Computed values

1. Co(0001) (clean surface), ordered monolayer of the alkyne C14H26 (R-C≡CH → RCC* + ½ H2, R = dodecyl), 4.76 molecules/nm², 1 per cell: rev-vdW-DF2 number of gauche torsions along the tails, N_g 0 per cell, number of adsorbate–surface bonds averaged over the molecules 6 per molecule, avg. bond length, adsorbate C to substrate Co 2.00 Å
2. an antiparallel bilayer of PtS2 sliding from AbC AcB to AbC BaC stacking, at -4% biaxial strain, sites lettered from the bottom, anions in capitals: optB86b-vdW (remark: not checked against measurements; sensitive to the choice of valence shells) interlayer cohesive energy 22.58 meV/Å^2, interlayer slip barrier 18.40 meV per unit cell, sliding energy barrier per unit area 1.835 meV/Å^2, maximum interlayer shear stress 477 MPa
3. porous organosilicate glass (SiCOH) with two methyl groups to three Si (modelled as Si27C18O45H54), one CO molecule, at one cell's bottleneck, centred 2.83 Å from the nearest atom of the undisturbed glass, closest contact C to H 2.77 Å, at the transition state: r2SCAN+rVV10 (remark: the glass is a bond-switching model; the top is approximate, as no saddle converged) highest harmonic frequency of the guest (host atoms fixed) 2190 1/cm, ω_harm of the guest (2nd highest mode, fixed host) 90 1/cm, 3rd highest harmonic vibrational wavenumber of the guest in the rigid glass 40 1/cm, harmonic vibrational frequency of the guest's 4th highest mode with the glass atoms frozen 40 1/cm, harmonic vibrational frequency of the guest's 5th highest mode with the glass atoms frozen 40 1/cm
4. amorphous SiO2 with 4.1 Si-CH3 groups/nm², surface Si atom (bonded to 4 O, and to C of the adsorbate; 3.3 Å below the adsorbate-free surface's top heavy atom) beside intact adsorbed 1,3-dimethylimidazol-2-ylidene, at a coverage of 0.69/nm²: r2SCAN+rVV10 (remark: one small patch, and a learned potential made the glass) minimum bond distance r_min(Si–O) 1.67 Å, longest Si-O bond distance 1.72 Å, Si(surface)-C(adsorbate) bond distance 2.02 Å